Task: estimate the HSE06-D3(BJ) on r2SCAN+rVV10 geometries result for a bilayer of GaSe-type In2SSe (S-In-In-Se from the bottom) in AbbA CbbC stacking (sites lettered from the bottom, anions in capitals) (remark: not checked against measurements).
Answer: electrostatic potential of the top vacuum region relative to the bottom one 351.3 mV

Q: What does optB86b-vdW give for parallel (P) GaSe-type AlSe on HfSe2, stacked AbC BccB from bottom to top (sites lettered from the bottom, anions in capitals, strained to a common lattice) (remark: not checked against measurements)?
A: The electrostatic potential of the top vacuum region relative to the bottom one is 31.1 mV, the interlayer shear phonon frequency with the layers treated as rigid is 11.4 cm-1 and the rigid-layer LBM frequency is 28.9 cm-1.

Q: What does HSE06-D3(BJ) on r2SCAN+rVV10 geometries give for a parallel bilayer of H-WTe2 on HfS2 in AbC BcB stacking (sites lettered from the bottom, anions in capitals, strained to a common lattice) (remark: not checked against measurements; rough, as the gap is nearly or fully closed)?
A: The electrostatic potential of the top vacuum region relative to the bottom one is 33.9 mV.

Task: estimate the rev-vdW-DF2 result for the SeWS/SWSe bilayer of Janus WSSe in the AbA BcB configuration (under a vertical pressure of 2 GPa, sites lettered from the bottom, anions in capitals) (remark: not checked against measurements).
Answer: electrostatic potential of the top vacuum region relative to the bottom one -103.9 mV, interlayer shear phonon frequency with the layers treated as rigid 21.6 cm-1, rigid-layer LBM frequency 37.6 cm-1, valence-band splitting Δv(K) between the two highest bands 113 meV and difference in mean electrostatic potential at the atomic sites (upper layer minus lower) -102.9 mV

Task: estimate the HSE06-D3(BJ) on r2SCAN+rVV10 geometries result for HfSSe stacked AbC AcB on a HfSe2 layer, its S side down and Se side up (S-Hf-Se) (sites lettered from the bottom, anions in capitals, strained to a common lattice) (remark: not checked against measurements).
Answer: electrostatic potential of the top vacuum region relative to the bottom one -23.6 mV

Q: What does rev-vdW-DF2 give for an antiparallel bilayer of H-WTe2 on SnS2 in AbC CbC stacking (sites lettered from the bottom, anions in capitals, strained to a common lattice) (remark: not checked against measurements; rough, as the gap is nearly or fully closed)?
A: The electrostatic potential of the top vacuum region relative to the bottom one is 395.1 mV.

Q: What does HSE06-D3(BJ) on r2SCAN+rVV10 geometries give for a bilayer of GaSe-type Ga2SSe (Se-Ga-Ga-S from the bottom) on ZrS2 midway between AbC AbbA and AbC BccB stacking (sites lettered from the bottom, anions in capitals, strained to a common lattice) (remark: not checked against measurements)?
A: The electrostatic potential of the top vacuum region relative to the bottom one is -171.6 mV.

Q: What does rev-vdW-DF2 give for a bilayer of H-MoSeTe (Se-Mo-Te from the bottom) in AbA CaC stacking (sites lettered from the bottom, anions in capitals) (remark: not checked against measurements)?
A: The electrostatic potential of the top vacuum region relative to the bottom one is 1329.2 mV, the interlayer shear phonon frequency with the layers treated as rigid is 15.5 cm-1 and the rigid-layer LBM frequency is 27.2 cm-1.

Task: estimate the optB86b-vdW result for a bilayer of ZrSSe (S-Zr-Se from the bottom) midway between AbC AcB and AbC BaC stacking (sites lettered from the bottom, anions in capitals) (remark: not checked against measurements).
Answer: electrostatic potential of the top vacuum region relative to the bottom one -60.8 mV

Task: estimate the rev-vdW-DF2 result for an antiparallel bilayer of H-WTe2 on PtS2 in AbC AcA stacking (sites lettered from the bottom, anions in capitals, strained to a common lattice) (remark: not checked against measurements).
Answer: electrostatic potential of the top vacuum region relative to the bottom one 512.9 mV, interlayer shear phonon frequency with the layers treated as rigid 20.8 cm-1 and rigid-layer LBM frequency 27.3 cm-1

Task: estimate the HSE06-D3(BJ) on r2SCAN+rVV10 geometries result for a parallel bilayer of WSi2N4 in AbBcBbA BcCaCcB stacking (under a vertical pressure of 4 GPa, sites lettered from the bottom, anions in capitals) (remark: not checked against measurements).
Answer: electrostatic potential of the top vacuum region relative to the bottom one 239.1 mV

Q: What does HSE06-D3(BJ) on r2SCAN+rVV10 geometries give for a bilayer of H-WSTe (S-W-Te from the bottom) midway between AbA BaB and AbA CbC stacking (sites lettered from the bottom, anions in capitals) (remark: not checked against measurements)?
A: The electrostatic potential of the top vacuum region relative to the bottom one is 2874.8 mV.